First-principles data

bare Pt(111), O atom (bonded to Ru, and to Pt of the surface; one of 3 alike) of intact adsorbed RuO4, coverage 0.94 per nm²
functional: r2SCAN+rVV10
length of the O–Ru bond: 1.79 Å
O(adsorbate)-Pt(surface) bond distance: 2.02 Å
height h above the top non-H atom of the adsorbate-free slab: 2.1 Å